tantalum tungsten molybdenum arsenide (TaWMo$_{2}$As$_{4}$) in Pmm2 | SevenNet-l3i5 (machine-learned potential) | shear modulus (Hill average) 53.07 GPa | Young's modulus (Hill average) 140.2 GPa | highest zone-centre vibration of the computed cell 264.2 cm⁻¹ | Poisson's ratio (Hill average) 0.321 | longitudinal speed of sound in a polycrystal 4.358 km/s | transverse speed of sound in a polycrystal 2.237 km/s
Ga$_{2}$CO in R3m | MACE-MPA-0 (machine-learned potential) | formation energy -0.53 eV/atom
Cd$_{3}$HgSe$_{2}$Te$_{2}$ in P3m1 | r2SCAN (remark: doubtful: it includes the strain energy of another functional's geometry) | formation energy -0.53 eV/atom
cesium cadmium lead bromide (Cs$_{2}$CdPbBr$_{6}$) in P4/mmm, periodic 1/1 multilayer | PBEsol+D3 | elastic Debye temperature 168.1 K
In$_{4}$Ga$_{2}$Sb$_{3}$As$_{3}$ in P$\bar{4}$m2, periodic 1/1 multilayer | LDA | formation energy -0.15 eV/atom
bismuth selenide (Bi$_{2}$Se$_{3}$), atomically thin sheet, bilayer, 0° twist, Se atop Bi | PBE+D3(BJ) | ionization energy 5.60 eV
Na$_{2}$BiSbS$_{3}$Te in Cm, periodic 1/1 multilayer | PET-OMat-S (machine-learned potential) | volume 26.2 Å³/atom
Bi$_{2}$SeTe$_{2}$, atomically thin sheet | LDA | formation energy -0.19 eV/atom